DFT results

Compound, Space group, Theory, Remark, Energy of mixing from Y3CuZn2 and Y3CuAg2 in the P4/mmm structure [meV/atom]
Y3CuZnAg, I4/mmm, r²SCAN+D3(BJ), "doubtful: the k-mesh, or the interpolation on it, may be too coarse", 8.571